Simulation summary

With transition-state theory on r²SCAN+rVV10, we obtain for the reaction [C2H3O2]* + WF6 → F* + [C2H3O2]WF5 at a full inhibitor layer of acetic acid (bound by AcOH + OH* → C2H3O2* + H2O; 3.4 per nm²) on amorphous SiO2 with 4.1 OH per 100 Å² of surface (1.45 nm² supercell, gas pressure 10 Pa) (remark: not checked against measurements; an unconfirmed saddle; one patch of a glass that a learned potential made; the slab has a lower form; with estimated vibrations) an activation energy for reaction out of the adsorbed state from the Arrhenius equation at 400 °C of 1.20 eV, a log10 of the prefactor of the reaction from the adsorbed state in s⁻¹ at 400 °C of 10.6, a log10 of the rate constant from the adsorbed state in s⁻¹ at 400 °C of 1.7, a decadic logarithm of the reverse reaction rate constant, k in s⁻¹, at 400 °C of -1.6 and a log10 of the reaction probability per impingement at T = 400 °C of -11.5.